First-principles data

hydroxylated monoclinic HfO₂(1̄11) surface with 2.3 terminal and 2.3 bridging OH groups per nm², reaction MoF6 → MoF5* + F*, slab cell with a surface area of 1.31 nm² by optB88-vdW//r²SCAN+rVV10 (remark: r2SCAN+rVV10 missed its lab check on barriers; a higher saddle may lie on the way; an unconfirmed saddle; includes a rearrangement of the surface; other bonds change too; the adsorbed and transition states count from slightly different forms of the surface; the adsorbed molecule has a nearly broken bond) → activation barrier (from the adsorbed state) 0.77 eV
amorphous Ta2O5 with 4.7 OH per nm², carrying the product of Ru(PhEt)(Et-chd) → RuC8H12* + C8H10* (and then C8H10 leaves to the gas), reaction Ru(Et-chd)* + H2 → RuH(Et-chd·H)*, slab cell with a surface area of 1.27 nm² by r²SCAN+rVV10 (remark: not checked against measurements; a barrierless path may exist; a lower path may exist; includes a rearrangement of the surface; one patch of a glass that a learned potential made; the precursor's own reaction is doubtful; the slab has a lower form) → activation barrier (from the adsorbed state) 0.74 eV
a-Si₃N₄ with an areal density of 4.3 per nm² for NH₂ and 4.3 per nm² for NH, reaction N-H* + Mn(iPr-amd)2 → N-Mn(iPr-amd)* + HiPr-amd (Mn(iPr-amd)2 = bis(N,N'-diisopropylacetamidinato)manganese), slab cell with a surface area of 2.33 nm² by r²SCAN+rVV10 (remark: this method missed its lab check on barriers; a higher saddle may lie on the way; its edge-sharing tetrahedra may be unusually reactive; one patch of a glass that a learned potential made; the adsorbed molecule has a nearly broken bond; the slab has a lower form) → activation barrier (from the adsorbed state) 0.20 eV
clean (100) surface of TiN, reaction [C6H5S]* + Mo(CO)6 → [C6H5S]Mo(CO)5* + CO at a full inhibitor layer of benzenethiol (bound by PhSH → C6H5S* + ½ H2; 2.8 per nm²), less one molecule per cell,, slab cell with a surface area of 1.78 nm² by r²SCAN+rVV10 (remark: not checked against measurements; its electronic state is in doubt) → activation barrier (from the adsorbed state) 1.30 eV
(101) face of α-cristobalite (SiO₂) bearing 4.9 NH₂ groups per square nanometer, reaction N-H* + Hf(MeCp)2Me(OMe) → N-Hf(MeCp)2Me* + MeOH (Hf(MeCp)2Me(OMe) = methoxo(methyl)bis(methylcyclopentadienyl)hafnium), slab cell with a surface area of 1.63 nm² by rev-vdW-DF2//r²SCAN+rVV10 (remark: r2SCAN+rVV10 missed its lab check on barriers; the slab has a lower form; the surface is metastable, as it has a lower form) → activation barrier (from the adsorbed state) 1.23 eV, transition-state energy (relative to the separated reactants) 0.42 eV
bare W(110) slab, reaction CHO2* + H2 → HCOOH + H* at a full inhibitor layer of HCOOH (bound by HCOOH → CHO2* + ½ H2; 7.4 per nm²), slab cell with a surface area of 1.48 nm² by r²SCAN+rVV10 (remark: this method missed its lab check on layers' densities and losses; a higher saddle may lie on the way) → activation barrier (from the adsorbed state) 0.96 eV, transition-state energy (relative to the separated reactants) 0.86 eV
bare Ru(0001) slab, reaction C3H4F3S* → C3H3F3 + SH* at a full inhibitor layer of CF3C2H4SH (bound by CF3C2H4SH → C3H4SF3* + ½ H2; 5.7 per nm²), slab cell with a surface area of 1.57 nm² by optB88-vdW//r²SCAN+rVV10 (remark: r2SCAN+rVV10 missed its lab check on layers' densities and losses) → activation barrier 1.94 eV, reaction energy (to the adsorbed products) 1.31 eV, reaction energy (to the separated products) 1.73 eV, desorption energy of the gaseous product 0.42 eV
amorphous MoO3 with 4.1 OH per nm² (a model of molybdenum's native oxide), carrying the product of MoOCl4 → MoOCl3* + Cl*, reaction MoOCl3* + H2 → MoHOCl2* + HCl, slab cell with a surface area of 1.46 nm² by rev-vdW-DF2//r²SCAN+rVV10 (remark: not checked against measurements; a higher saddle may lie on the way; a lower path may exist; one patch of a glass that a learned potential made; the precursor's own reaction is doubtful) → activation barrier (from the adsorbed state) 1.37 eV, transition-state energy (relative to the separated reactants) 1.35 eV
OH-terminated amorphous Al₂O₃ (7.2 OH nm⁻²), reaction O-H* + SiPh(OMe)3 → O-SiPh(OMe)2* + MeOH (SiPh(OMe)3 = trimethoxy(phenyl)silane), slab cell with a surface area of 2.22 nm² by rev-vdW-DF2//r²SCAN+rVV10 (remark: r2SCAN+rVV10 missed its lab check on barriers; a higher saddle may lie on the way; an unconfirmed saddle; one patch of a glass that a learned potential made; the saddle may be that of another motion; the slab has a lower form) → activation barrier (from the adsorbed state) 1.14 eV, transition-state energy (relative to the separated reactants) -0.34 eV
2×1 reconstruction of Si(100) with one NH₂ and one H coadsorbed on each dimer and NH₂ at the same end of every dimer in a row, reaction Si-H* + MoO2Cl2 → Si-(MoO2Cl2·H)*, slab cell with a surface area of 1.18 nm² by optB88-vdW//r²SCAN+rVV10 (remark: r2SCAN+rVV10 missed its lab check on barriers; an approximate top, which may be no true saddle) → activation barrier (from the adsorbed state) 0.90 eV, transition-state energy (relative to the separated reactants) -0.31 eV